{"compound": "gaseous SnF4(CO)", "system": "name: carbonyltetrafluorotin", "method": "ωB97X-D3(BJ)", "Sn-F distance (center to ligand) [Å]": 1.887, "Sn-C distance [Å]": 2.688, "smallest C-Sn-F angle [degrees]": 76, "largest C-Sn-F angle [degrees]": 180, "smallest F-Sn-F angle [degrees]": 104, "largest F-Sn-F angle [degrees]": 115}